First-principles data

formula & space group & case & functional & remark & hole mass (harmonic mean over directions) [m_e] \\
\hline
Na6S5O & P31m & +2.4% biaxial strain in the (0001) plane & PBEsol & doubtful & 3.386 \\
AlGa$_{2}$In$_{3}$P$_{6}$ & Cm & - & PBEsol+D3(BJ) & - & 0.191 \\